Computed values

GGA-PBEsol run on sodium lithium strontium bromide NaLiSrBr4 (Cm), 4 GPa finished: calculated smallest direct gap = 4.154 eV
PBE0@PBE run on LuTlSe2 (R-3m) finished: calculated smallest direct gap = 3.054 eV
HSE run on Zn4Mg2S3Te3 (P3m1), in the unit cell of Cd2Zn4S3Te3 finished: calculated smallest direct gap = 1.343 eV
HSE run on lutetium scandium nitride LuScN2 (C2/m) finished: calculated smallest direct gap = 1.427 eV
HSEsol run on shirokshinite (Mg2NaKSi4O10F2), under uniaxial strain of -3% in the [100] direction finished: calculated smallest direct gap = 7.182 eV
GGA-PBEsol run on InPS2Se2 (C2) finished: calculated smallest direct gap = 1.866 eV
SOGGA11-X run on titanium tin sulfide TiSnS4 (P-3m1), +2.25% biaxial (0001) strain at constant perpendicular cell length finished: calculated smallest direct gap = 3.091 eV
HSE run on magnesium aluminum hafnium oxide MgAl2HfO6 (R3), in the unit cell of MgSc2HfO6 finished: calculated smallest direct gap = 5.720 eV
DD-RSH-CAM run on InTaO4 (Cmmm), +1.5% biaxial strain in the (001) plane finished: calculated smallest direct gap = 4.995 eV
DD-RSH-CAM run on Al2NP (Pmc21) finished: calculated smallest direct gap = 1.603 eV
GGA-PBEsol run on CeSnO4 (P4/mmm), -3% biaxial strain in the (001) plane finished: calculated smallest direct gap = 1.321 eV
HISS run on Bi2Te2Se (Immm) finished: calculated smallest direct gap = 0.717 eV [measured: Bi2Te2Se (R-3m): band gap = 0.29 eV (maximum of Bi2Te3-Bi2Se3 solid solutions, near this composition)]